Calculated properties

Compound	System	Method	Remark	C_Q(⁷¹Ga) [MHz]	Quadrupolar asymmetry parameter ηQ
a-InGaZnO4 (low density, 4.75 g/cc)	Ga atom (with a share of the trapped electrons; neighbours O at 1.84, 1.88 and 1.88 Å; nearest metal In at 2.64 Å; 4.38 Å from the defect) at an O vacancy holding one H (charge -1; as H on metal; the missing O was bonded to 1 In, 1 Ga and 2 Zn; nearest metals Zn at 1.7 Å, Ga at 2.0 Å, Zn at 2.3 Å, In at 2.5 Å and Zn at 3.2 Å)	DFT-r2SCAN	such values missed their lab check; a learned potential made the glass; it may ionize in a larger cell; metals trap two of the electrons, and in HSE06 such forms are almost never as stable as charge +1	10.9	0.62